Calculated properties

Compound & Symmetry & Case & Functional & Remark & Result \\
\hline
AlSb & - & substitutional Er on the Al site, growth conditions chosen to minimise the dopant's formation energy, chemical potentials of -2.17 eV (Er) and 0 eV (Al) referenced to the elements & r2SCAN+rVV10 with HSE06 band edges & the defect may not keep this charge in a larger cell; the guest's 4f shell is frozen; not checked against measurements & charge-state +1 formation energy (EF at the VB maximum) 2.12 eV \\
BiSbTe3 & P2/m & I on Te's site, an ordered alloy, on the 2n site with 1 Sb + 2 Bi neighbours at a mean 3.04 Å, in the growth that favours it most, with chemical potentials relative to the elements of -1.06 eV for I and -0.22 eV for Te & r2SCAN+rVV10 with HSE06 band edges & an unsure finite-size correction; not checked against measurements & charge-state +1 formation energy (EF at the VB maximum) 0.49 eV; defect formation energy at mid-gap 0.79 eV \\
rhombohedral Bi2Te3 & R-3m & Si on Te's site, on the 6c site with 3 Bi + 2 Te neighbours at a mean 3.36 Å, in the growth that favours it most, with chemical potentials relative to the elements of 0 eV for Si and -0.45 eV for Te & r2SCAN+rVV10 with HSE06 band edges & not checked against measurements & charge-state -2 formation energy (EF at the VB maximum) 2.86 eV; defect formation energy at mid-gap 2.02 eV \\
MgAl2O4 spinel & Fd-3m & interstitial Ar, with the pure elements as reservoirs & DFT-HSE06 & a lower state may be missing; not checked against measurements & charge-state +2 formation energy (EF at the VB maximum) 3.69 eV; charge-state +1 formation energy (EF at the VB maximum) 6.37 eV \\
rhombohedral Sb2Te3 & R-3m & Be on Sb's site, in the growth that favours it most, with chemical potentials relative to the elements of -0.92 eV for Be and -0.33 eV for Sb & r2SCAN+rVV10 with HSE06 band edges & an unsure finite-size correction; not checked against measurements & charge-state -1 formation energy (EF at the VB maximum) 0.76 eV; defect formation energy at mid-gap 0.55 eV \\
CdTe & - & Na interstitial, under the most favourable growth conditions for the dopant, Δμ_Na = -1.19 eV relative to the elemental phase & r2SCAN+rVV10 with HSE06 band edges & a lower state may be missing; not checked against measurements & charge-state +1 formation energy (EF at the VB maximum) -0.65 eV; defect formation energy at mid-gap 0.14 eV \\
2H-MoSe₂ & P6₃/mmc & substitutional Co on the Mo site, growth conditions chosen to minimise the dopant's formation energy, chemical potentials of -0.26 eV (Co) and -1.39 eV (Mo) referenced to the elements & r2SCAN+rVV10 with HSE06 band edges & the defect may not keep this charge in a larger cell; not checked against measurements & charge-state +2 formation energy (EF at the VB maximum) 2.45 eV; charge-state -3 formation energy (EF at the VB maximum) 5.92 eV \\
luzonite Ga3AlAs4 & P-43m & interstitial Cu, an ordered alloy, in the growth that favours it most, with chemical potentials relative to the elements of 0 eV for Cu & r2SCAN with HSE06 band edges & a lower state may be missing; not checked against measurements & charge-state +1 formation energy (EF at the VB maximum) 0.79 eV; defect formation energy at mid-gap 1.62 eV \\
rhombohedral LaAlO3 & R-3c & Sc on Al's site, in the growth that favours it most, with chemical potentials relative to the elements of -8.01 eV for Sc and -6.91 eV for Al & r2SCAN with HSE06 band edges & not checked against measurements & charge-state 0 formation energy (EF at the VB maximum) 0.73 eV; defect formation energy at mid-gap 0.73 eV \\
ordered Ga₀.₂₅Al₀.₇₅P & P4̄3m & Fe interstitial, atomically ordered alloy, growth limit most favourable to defect formation, iron chemical potential of -0.09 eV measured from the element & r2SCAN with HSE06 band edges & a lower state may be missing; not checked against measurements & charge-state +2 formation energy (EF at the VB maximum) 0.36 eV; charge-state +1 formation energy (EF at the VB maximum) 0.90 eV; charge-state 0 formation energy (EF at the VB maximum) 2.49 eV; charge-state -1 formation energy (EF at the VB maximum) 5.12 eV; charge-state -2 formation energy (EF at the VB maximum) 8.06 eV; defect formation energy at mid-gap 2.05 eV \\
rutile SnO2 & P42/mnm & P on O's site, in the growth that favours it most, with chemical potentials relative to the elements of -1.71 eV for P and -2.81 eV for O & r2SCAN with HSE06 band edges & an unsure finite-size correction; not checked against measurements & charge-state +7 formation energy (EF at the VB maximum) -7.65 eV; charge-state +6 formation energy (EF at the VB maximum) -6.40 eV; defect formation energy at mid-gap 1.05 eV \\
rhombohedral Bi2Se3 & R-3m & B on Se's site, on the 3a site with 6 Bi neighbours at a mean 3.07 Å, with the pure elements as reservoirs & DFT-HSE06 & not checked against measurements & charge-state +3 formation energy (EF at the VB maximum) 1.48 eV; charge-state -3 formation energy (EF at the VB maximum) 6.33 eV \\